Compound	Space group	System	Method	Remark	Formation energy [eV/atom]
La2AgAuGa4	Amm2	-	HSE06	-	-0.65
tetragonal Al$_{8}$Co$_{3}$NiRu$_{4}$	I4/mmm	-	r²SCAN-L	doubtful: it includes the strain energy of another functional's geometry	-0.67
triclinic CuF$_{6}$Si	P$\bar{1}$	-	PBEsol	-	-2.51
tetragonal Hg$_{4}$PdZr$_{3}$	I4/mmm	-	MACE-MPA-0 (machine-learned potential)	-	-0.14
monoclinic GeSe$_{4}$Sn	C2/c	2D sheet, 1 monolayer	N12	doubtful: it includes the strain energy of another functional's geometry	-0.24
orthorhombic Al$_{2}$As$_{5}$GaIn$_{2}$	Imm2	-	PBEsol	-	-0.30
orthorhombic Al$_{2}$As$_{4}$In$_{3}$Sb	Imm2	-	PBEsol+D3	doubtful: it includes the strain energy of another functional's geometry	-0.24
monoclinic BaCa$_{4}$O$_{6}$Sr	C2/m	-	MACE-MPA-0 (machine-learned potential)	-	-2.90